Calculations on hexagonal Ag1 Al3 Ge2 La3 (P$\bar{6}$2m, #189) with r²SCAN yield an elastic shear modulus of 25.6 GPa, a Young's modulus of 68.5 GPa, a Poisson ratio of 0.34, a volumetric mass density of 5.93 g/cm3, an inverse volume compressibility of 69.9 GPa and a universal elastic anisotropy index of 7.9.
With r²SCAN, we obtain for tetragonal Cl3 Li7 O2 (I4/mmm, #139) a calculated E$_{g}$^dir of 6.03 eV.